Within LAK, Al on Hf's site in a stack of monoclinic HfO2(001) between Ti3AlC(001) electrodes (8.5 Å from the electrode's outer plane at interface 2, in the monoclinic HfO2, at a site bonded to 7 O, 7.5×10¹³ per cm²) (remark: one site in one model; far spins add noise; not checked against measurements) is found to have an E_form at the electrode's E_F, chemical potentials from fcc Al and hcp Hf of 1.73 eV.

Within r2SCAN, V_O in TiN(001)/a-HfO2/TiN(001) with 5.2 additional O/nm² (8.0 Å from the electrode's outer plane at interface 2, in the amorphous HfO2, at a site bonded to 4 Hf, 8.6×10¹³ per cm²) (remark: one site in one model; only metastable here; includes a wider rearrangement of the stack; not checked against measurements) is found to have an E_f at the electrode's E_F (O2 molecule reference) of 5.01 eV, a scavenging reaction energy, this site's O to an inner N site of the electrode with the N pushed interface-ward or into the interface, negative if favorable of 5.49 eV and an energy change on moving this site's O atom to the closer interface (negative if energetically favorable) of 3.34 eV.